Simulation summary

According to SCAN, CrVO4-type indium vanadate (remark: doubtful: it includes the strain energy of another functional's geometry) has a formation energy of -2.3 eV per atom. At the HSE06 level, PtRu3 in Pm-3m shows a formation energy of 0.1 eV per atom. At the HSE06 level, MgHg2SSe2 in P3m1 (remark: doubtful: it includes the strain energy of another functional's geometry) shows a formation energy of -0.5 eV per atom. At the PET-OMAD-S (machine-learned potential) level, Rb2AlH5 in P4/mmm shows a formation energy of -0.3 eV per atom. At the rVV10 level, BeInAlTeSe3 in P1 (remark: doubtful: it includes the strain energy of another functional's geometry) shows a formation energy of -0.6 eV per atom. At the SCAN level, LaAuIn5 in P4/mmm shows a formation energy of -0.5 eV per atom. Experimentally, SrO (NaCl type, Fm-3m) has a formation enthalpy of -592 kJ/mol (298 K). At the r2SCAN level, SrO (strontium oxide) in P6_3/mmc (wurtzite starting geometry) shows a formation energy of -2.9 eV per atom. According to PET-MAD-S 1.6 (machine-learned potential), In3AlP3As in Amm2 has a formation energy of -0.4 eV per atom.